Formula & Case & Theory & Effective coordination number of O & Mean bond length of oxygen atoms [Å] \\
\hline
antipolar orthorhombic (Pbca) Hf$_{0.5}$Zr$_{0.5}$O$_{2}$ doped with 6.25 cat.% Sc, charge-compensated by oxygen vacancies on 1.56% of the O sites & -2% biaxial strain relative to the polar phase's (001) plane, lowest-energy orientation for this phase, one Hf$_{15}$Zr$_{15}$Sc$_{2}$O$_{63}$ SQS cell & r2SCAN+rVV10 & 3.4 & 2.135 \\
Hf$_{0.5}$Zr$_{0.5}$O$_{2}$ (polar orthorhombic Pca2₁) doped with Ba on 3.12% of the cation sublattice and charge-balanced by vacancies on 1.56% of O sites & (001) film, ε$_{xx}$ = ε$_{yy}$ = 0%, single SQS cell (Zr$_{16}$Hf$_{15}$BaO$_{63}$) & r2SCAN+rVV10 & 3.3 & 2.136 \\
P-doped monoclinic Hf$_{0.5}$Zr$_{0.5}$O$_{2}$ (P21/c) with 12.5% of cation sites doped and charge-compensating cation vacancies on 3.12% of cation sites & zero stress, one Zr$_{14}$Hf$_{13}$P$_{4}$O$_{64}$ special quasirandom structure (SQS) & r2SCAN+rVV10 & 2.6 & 1.979 \\
monoclinic (P21/c) Hf0.5Zr0.5O2 with Ca on 3.12% of the cation sites and compensating vacancies on 1.56% of the O sites & clamped to the polar phase's (001) plane at +2% biaxial strain, in its own lowest orientation, one quasi-random Zr16Hf15CaO63 cell & r2SCAN+rVV10 & 3.4 & 2.134 \\